Calculated properties

triclinic C$_{10}$H$_{10}$Cl$_2$ZnN$_6$O$_2$ (P$\bar{1}$, #2) / rVV10 / G$_{VRH}$ 9.73 GPa / polycrystalline Young's modulus (Hill) 25.64 GPa / Poisson's ratio (Hill) 0.317
orthorhombic TiNi$_3$Au$_2$ (Cmmm, #65) / PET-OMat-S (machine-learned potential) / G$_{VRH}$ 68.27 GPa / polycrystalline Young's modulus (Hill) 180.7 GPa / Poisson's ratio (Hill) 0.323 / polycrystalline longitudinal sound velocity 4.583 km s⁻¹ / speed of sound (shear waves, polycrystal) 2.342 km s⁻¹ / θ$_D$ from elastic constants 326.1 K